Calculated properties

r2SCAN-D4/SMD//B3LYP-D4 run on wet-etch step in which HCl in water breaks the Ga-As bond of the GaAs cluster model Ga(OH)2(H2O)-AsH2, 3 further explicit waters, etchant at 1 mol/L, its parts already together, a path on which the metal first binds the new group (remark: this method missed its lab check; in ωB97M-V/SMD it lies below a neighboring minimum, so is no barrier from that side; includes the metal's uptake of water; the metal may hold too few waters) finished: Gibbs free energy of TS3 (Ga-As bond cleavage) relative to the separated reactants at 25 °C = -17.7 kJ/mol
ωB97M-V/SMD//B3LYP-D4 run on rupture of the Si-O bond of Si(OH)2-O in cyclic Si(OH)2O(SiH2O)4 by H3PO4 with H3O⁺ in water, Si(OH)2O(SiH2O)4 serving as a cluster model of SiO2, 3 further explicit waters, etchant at 1 mol/L, its parts already together, associative path (remark: this method missed its lab check; in ωB97M-V/SMD it lies below a neighboring minimum, so is no barrier from that side; the vibrations don't confirm a saddle) finished: Gibbs free energy of TS3 (Si-O bond cleavage) relative to the separated reactants at 25 °C = 61.7 kJ/mol
ωB97M-V/SMD//B3LYP-D4 run on Ga–As bond oxidation in Ga(OH)2(H2O)-AsH2 (GaAs cluster model) by aqueous H2O2, 1 further explicit water, etchant at 1 mol/L, multistep oxidation (remark: this method missed its lab check; probably too high, as this functional overestimates saddles with a long O-O bond; includes the metal's uptake of water; the metal may hold too few waters) finished: Gibbs energy of the third transition state relative to the separated reactants (As-O forming, Ga-As breaking, O-O breaking and H transfer, 25 °C) = 115.9 kJ/mol
PBE0-D3(BJ)/SMD//B3LYP-D4 run on SiF3–Ge(GeH3)3 + H2O (aqueous Si–Ge cleavage, SiGe cluster model), 3 further explicit waters, in pure water, associative path (remark: this method missed its lab check; in ωB97M-V/SMD it lies below a neighboring minimum, so is no barrier from that side) finished: G_rel of the 3rd TS (H transfer, T = 25 °C, zero at separated reactants) = 39.9 kJ/mol
r2SCAN-D4/SMD//B3LYP-D4 run on breaking of the silicon–silicon bond in SiH(OH)2-SiH3 (a molecular model of silicon) by the F⁻ anion with the NH4⁺ cation in water, 3 further explicit waters, etchant at 1 mol/L, its parts already together, associative path (remark: this method missed its lab check; in ωB97M-V/SMD it lies below a neighboring minimum, so is no barrier from that side) finished: G_rel of the 3rd TS (H transfer, T = 25 °C, zero at separated reactants) = 16.2 kJ/mol
ωB97M-V/C-PCM//B3LYP-D4 run on aqueous cleavage of the Si-C bond of SiF3-C≡CH (a cluster model of a low-k film, as made or after a plasma) by OH⁻, 3 further explicit waters, etchant at 1 mol/L, associative path (remark: this method missed its lab check; in ωB97M-V/SMD it lies below a neighboring minimum, so is no barrier from that side) finished: ΔG(TS3, 2 H transfers) vs. separated reactants at 25 °C = -23.6 kJ/mol